Computed values

SevenNet-l3i5 (machine-learned potential) gives Nb-site Zn (Zn_Nb) in L12 NbRu3 (on 1 of 8 sublattice sites) a substitutional energy of 0.72 eV.
r2SCAN+rVV10 predicts that a (100)-oriented Rh2PdSn surface (I4/mmm) (slab thickness = 6.1 Å) (remark: doubtful: it includes the strain energy of another functional's geometry) has a surface energy per unit area of 2.01 J/m^2.
DFT (r2SCAN) predicts that the neutral Sr vacancy (V_Sr) in Sr2ScRuO6 (C2/m) (simulation box of 30 atoms) (remark: not the ground state) has an average displacement of first-nearest-neighbor atoms away from the defect site of 0.077 angstrom and a max. displacement of host atoms of 0.192 angstrom.
SOGGA11 gives the neutral Cu vacancy (V_Cu) (site 3 of 10) in AgCu19 (P-1) (simulation box of 40 atoms) an electronic DOS in a window of about ±0.4 eV centered on the Fermi energy of 0.305 states/eV per atom.
DFT (r2SCAN) predicts that a (0001) film of TaCo2Ni (slab thickness of about 12 Å, surface indexed in the ordered cell) has an electronic DOS in a window of about ±0.2 eV centered on the Fermi energy of 0.593 states/eV per atom, a spin polarization around the Fermi energy of -69.34 % and a largest local magnetic moment (spin contribution) of 1.169 Bohr magnetons.
DFT (r2SCAN) gives Zr4Se7S (R3m) a Debye temperature (elastic) of 252.6 K.
DFT (PBEsol) predicts that InBN2 (I-42d) (remark: doubtful) has a hole effective mass (harmonic mean over directions) of 0.874 mₑ.
DFT (PBEsol) predicts that Mo-site Nb (Nb_Mo) in Ti2Mo2Rh (I4/mmm) (on 1 of 10 sublattice sites) has a substitutional energy of 0.16 eV.
r2SCAN+D3(BJ) gives Hf-site Nb (Nb_Hf) (site 1 of 2) in Hf4TaSe10 (P-1) (on 1 of 8 sublattice sites) a substitutional energy of 2.06 eV.
hybrid DFT (HSE06) predicts that a (10-10)-oriented Y3PdAl3Si2 surface (P-62m) (slab thickness = 11.8 Å) (remark: doubtful: it includes the strain energy of another functional's geometry) has a surface energy per unit area of 1.24 J/m^2.
DFT (PBEsol) predicts that neutral Zr on the Fe site (Zr_Fe) in ZrFe4Al8 (I4/mmm) (simulation box of 26 atoms) has an electronic DOS in a window of about ±0.4 eV centered on the Fermi energy of 0.579 states/eV per atom, a spin polarization around the Fermi energy of -12.98 %, a net spin magnetic moment per cell of 6.47 Bohr magnetons and a largest local magnetic moment (spin contribution) of 1.267 Bohr magnetons.
DFT (PBEsol) predicts that a (0001)-oriented trigonal Na3InCl6 surface (P-31c) (slab thickness = 18.5 Å) has an electron affinity of 4.58 eV.